With r²SCAN+rVV10 on r²SCAN geometries, we obtain for one impact of a neutral 15 eV Ar atom on chlorine-terminated silicon (100) in the 2×1 reconstruction (one Cl at each end of every dimer) (incident along the normal, aimed at a point 0.1 Å from the highest Si atom, on a line that passes 0.75 Å from Cl 1.9 Å above the top and 0.10 Å from Si at the top, slab at 0 K) (remark: not checked against measurements; one trajectory, not a mean) an E_final − E_initial (relaxed slab + outgoing species at rest vs. untouched slab + free projectile) of 4.40 eV.

With DFT (r2SCAN), we obtain for SiO2 in P3121 (α-quartz structure, in uniaxial strain normal to (10-10), lateral lattice held) a volumetric strain at a tensile strain of 15% of 15.0 %, a volumetric strain at a tensile strain of 18% of 18.0 %, a volumetric strain at a tensile strain of 21% of 21.0 %, a volumetric strain at a tensile strain of 21.8% of 21.7 %, a volumetric strain at a tensile strain of 22.5% of 22.5 % and a volumetric strain at a tensile strain of 24% of 24.0 %.

Calculations on the reaction AsH3(g) → AsH2* + H* (dissociative adsorption) at the two atoms of one dimer (bare Ge and bare Ge) on clean Si(001)-2×1 whose outermost atomic layer is Ge (A = 2.36 nm² per surface cell) with r²SCAN+rVV10 (remark: this method missed its lab check on barriers) yield an energy barrier measured from the adsorbed state of 0.74 eV, a transition state energy with respect to the isolated reactants of -0.12 eV and a barrier for the reverse reaction of 1.67 eV.

With LAK on r²SCAN geometries, we obtain for an In atom (bonded to 6 O at 2.11 to 2.26 Å) in amorphous multicomponent oxide with In, Ga and Zn cations in a mole ratio of 2:1:2 (defect-free quenched configuration #4) (remark: such values missed their lab check, which had only other elements; a learned potential made the glass) a quadrupole coupling constant C_Q of ¹¹⁵In of -52 MHz.

With one-shot HSE06 on r²SCAN+rVV10 orbitals and geometries, we obtain for a free-standing HfO2 slab (parent phase: polar orthorhombic Pca21, orientation: (101), cation layers: 8) (polar axis c, in-plane lattice relaxed, with areas as cut, with 1 × (OH⁻ added on the positive face and H⁺ added on the negative face) per 36 Å² cell) (remark: not checked against measurements; sensitive to the arrangement of H; the k-mesh can miss a band edge) an IP of the P+ surface of 6.98 eV, an IP (P⁻ surface) of 6.97 eV, an electron affinity χ of the positively poled surface of 1.34 eV, a depth of the conduction band minimum below the vacuum level of the negative polar face of 1.33 eV and a calculated energy gap (counting any surface states) of 5.64 eV.

Calculations on the reaction HfCp(NMe2)3 → C11H22HfN3* + H* (by C-H scission; HfCp(NMe2)3 = (cyclopentadienyl)tris(dimethylamido)hafnium) at a full inhibitor layer of pivalic acid (bound by tBuCOOH → C5H9O2* + ½ H2; 3.8 per nm²) on clean Ru(0001) surface (1.57 nm² surface unit cell, gas-phase pressure of 10 Pa) with transition-state theory on r²SCAN+rVV10 (remark: not checked against measurements; a product has no bond to the surface, and might desorb; with estimated vibrations) yield a base-10 logarithm of the reverse rate coefficient in s⁻¹ at 250 °C of 0.8.

With ωB97M-V//ωB97X-D3(BJ), we obtain for gaseous TiOBr⁻ (triplet, anion of: bromooxotitanium) (remark: the singlet is spin-contaminated, so the true gap is probably about twice this) a singlet energy relative to the triplet (without ZPE) of 0.13 eV.

With DFT (r2SCAN), we obtain for an O atom (neighbours Zn at 1.99 Å (which has 4 O), Zn at 1.99 Å (4 O), Zn at 2.08 Å (4 O), In at 2.08 Å (4 O); 2.57 Å from the defect) at interstitial H (charge -1; as H on metal; nearest metals Zn at 1.7 Å, Zn at 1.7 Å, Zn at 2.6 Å, In at 3.0 Å and Zn at 3.1 Å) in amorphous oxide of In and Zn in the atomic ratio 1:3 (remark: such values missed their lab check; a learned potential made the glass; usually not the lowest form at this charge; includes a lasting rearrangement of the glass) a C_Q(¹⁷O) of -1.78 MHz and an asymmetry ηQ of the quadrupole coupling tensor of 0.31.

With PBEsol on r²SCAN geometries, we obtain for Ti on W's site in WSi2 in I4/mmm (remark: not checked against measurements; may not be converged with the cell's size) a Ti impurity formation energy, referenced to bulk Ti and bulk W of -0.42 eV.

Calculations on a Zn atom (neighbours O at 1.99, 2.06, 2.09 and 2.44 Å; H at 1.71 Å; nearest metal Zn at 2.85 Å; 1.71 Å from the defect) at interstitial H (charge -1; as H on metal; nearest metals Zn at 1.7 Å, In at 1.9 Å, In at 2.8 Å, Zn at 3.0 Å and Zn at 3.2 Å) in amorphous In-Ga-Zn oxide (In:Ga:Zn = 3:1:2) with DFT (r2SCAN) (remark: not checked against measurements; a learned potential made the glass; usually not the lowest form at this charge; includes a lasting rearrangement of the glass; without the cell's charged background, about 0.2 eV higher per unit of positive charge; with the core hole its sign may differ) yield a Zn 1s binding energy shift without final-state effects, relative to the Zn average in the defect-free film of 0.74 eV and an initial-state chemical shift of the Zn 1s XPS binding energy from the same atom's defect-free value of 0.07 eV.

With ωB97X-D3(BJ), we obtain for the transition state of the gas-phase ligand exchange Pt(CH3)2(cod) + Si2H6 → PtH(CH3)(cod) + CH3SiH2SiH3 (singlet path, step 2 of 2; cod: 1,5-cyclooctadiene) an absolute value of the imaginary frequency of 73 cm⁻¹, a r(Pt–Si) for the extra bond linking the two reactants of 2.40 Å, a Mayer bond order of the extra platinum–silicon bond connecting the two reactant fragments of 0.52 and a sum of Hirshfeld atomic charges Σq over the fragment from reactant 1 of 0.17 e.

With r²SCAN+rVV10, we obtain for a free-standing ZrO2 slab (parent phase: polar orthorhombic Pca21, orientation: (011), cation layers: 4) (polar axis: c, supercell: 1x2, area: 76 Å², O²⁻ moved from − face to + face: 1 per supercell, face signs: as-cut polarization) (remark: not checked against measurements; the film left that phase as it relaxed, and what it became depends on the search) an effective coordination number (ECoN) of cation layer 1 from the positive polar face of 5.7, an effective coordination number (ECoN) of cation layer 2 from the positive polar face of 6.2, an effective coordination number (ECoN) of cation layer 3 from the positive polar face of 6.1 and an effective coordination number (ECoN) of cation layer 4 from the positive polar face of 5.0.

With r²SCAN-D4//ωB97X-D3(BJ), we obtain for the gas-phase dissociation Mo(EtCp)(CO)(NO) → Mo(CO)(NO) + EtCp (remark: not checked against measurements; the double hybrid and the other functionals disagree; a ground state's spin is unsure) a BDE at 0 K of 4.31 eV.

Calculations on the reaction C2H5O* → C2H4 + OH* at a full inhibitor layer of ethanol (bound by EtOH + OH* → C2H5O* + H2O; 3.4 per nm²) on OH-terminated a-MoO3 (4.1 OH/nm²) as a model for molybdenum native oxide (A = 1.46 nm² per cell) with transition-state theory on optB88-vdW//r²SCAN+rVV10 (remark: r2SCAN+rVV10 missed its lab check on layers' densities and losses; from a constrained structure, not a true saddle; one patch of a glass that a learned potential made; with estimated vibrations) yield a lg(k_forward/s⁻¹) at 250 °C of 0.0.

With r²SCAN-D4//PBE0-D3(BJ), we obtain for the gas-phase reaction Se(NEtMe)2 → Se(NEtMe) + NEtMe (remark: not checked against measurements) a bond strength as the dissociation enthalpy at T = 298 K of 149.4 kJ/mol.

Calculations on the Fe_{Si} defect in Si2N2O in Cmc21 (charge -1, spin 5/2, about C1 symmetry, nucleus: Si with 1 O at 1.63 Å and 3 N at 1.67 to 1.74 Å, 2.99 Å from the atom with the most spin) with hybrid DFT (HSE06) yield an atomic spin population (Voronoi partitioning) of 0.015 electrons, a local s-channel spin population (PAW-sphere projection) of 0.002 electrons, an integrated p spin density inside the atomic PAW sphere of 0.004 electrons and a d contribution to the site's PAW-sphere spin magnetisation of 0.006 electrons.

Calculations on inward migration of atomic oxygen at the (100) surface of palladium (O coverage 1.6 atoms/nm², from the most stable surface site to the most stable subsurface site up to 2.15 Å deep) with r²SCAN+rVV10 on rescaled rev-vdW-DF2 geometries yield a zero-point-exclusive overall barrier height of 1.34 eV.

With ωB97M-V on a saddle from the learned potential OrbMol-v2, we obtain for MoBr4 + Si2H6 → Mo(SiH3)Br3 + SiH3Br (silylation, gas phase) (remark: not checked against measurements; DFT didn't confirm this saddle) a transition-state electronic energy relative to the separated reactants (triplet path) of 88.0 kJ/mol.

With ωB97M-V//r²SCAN+rVV10, we obtain for HBr bound to hydroxylated α-Al2O3(0001), areal density of bridging OH 15.3/nm² (coverage 0.73 per nm², reacted: split into Br (unbound) and H (on O), 1 Br-H bond opened) (remark: not checked against measurements; other products may be lower) an adsorption energy with surface reaction, referenced to the gas-phase molecule (exothermic negative) of -1.08 eV.

Calculations on the gas-phase dissociative ionization e⁻ + AuMe(PF3) → Au(PF3) + CH3⁺ + 2 e⁻ with ωB97M-V//ωB97X-D3(BJ) (remark: not checked against measurements) yield a 0 K thermochemical limit for the reaction of 13.06 eV.

With DFT (r2SCAN), we obtain for a Zn atom (neighbours O at 1.89, 1.93, 2.09 and 2.23 Å; nearest metal Zn at 2.91 Å; 2.14 Å from the defect) at an O vacancy (charge +2; the missing O was bonded to 1 In, 1 Ga and 2 Zn; nearest metals Zn at 2.1 Å, Zn at 2.2 Å, Ga at 2.2 Å, In at 2.3 Å and Ga at 2.9 Å) in non-crystalline InGaZnO4 formed by cooling at 3 kelvin per picosecond (remark: such values missed their lab check; a learned potential made the glass) a ⁶⁷Zn quadrupolar coupling constant C_Q of -30.1 MHz and an asymmetry ηQ of the quadrupole coupling tensor of 0.60.

With r²SCAN-D4//ωB97X-D3(BJ), we obtain for the gas-phase dissociative ionization e⁻ + Zn(OtBu) → Zn + OtBu⁺ (rearranged) + 2 e⁻ (remark: not checked against measurements) a 0 K thermochemical limit for the reaction of 7.31 eV.

Calculations on Mg-doped monoclinic HfO2 (P21/c) with Mg on 6.25% of cation sites and charge-compensating vacancies on 3.12% of O sites (coherent with the (111) plane of the polar phase at 0% biaxial strain, in its own most stable orientation, one SQS supercell (Hf30Mg2O62)) with DFT (r2SCAN) (remark: not checked against measurements; the monoclinic phase is strongly distorted) yield a direction-averaged clamped-strain static permittivity of 24.5, an εr,⊥ (static, clamped), long axis ~55° and twofold axis ~55° to the film's normal, normal within its acute angle of 20.6, a tr(ε∞)/3 of 4.41, a minimum principal static dielectric constant (clamped, constant strain) of 15.4, an ε2^S (static, ε1^S ≤ ε2^S ≤ ε3^S, principal values) of 22.0 and a largest eigenvalue of the static dielectric tensor at fixed strain of 36.0.

Calculations on the Pd_{Y} defect in cubic Y2O3 in Ia-3 (Wyckoff 8a site with 6 O neighbours, mean distance 2.28 Å, chemical potentials set to the elemental phases) with r²SCAN with HSE06 band edges (remark: not checked against measurements) yield an energy of defect formation with the Fermi level at the gap centre of 9.36 eV and a favoured charge state with the Fermi energy at the middle of the band gap of -1 e.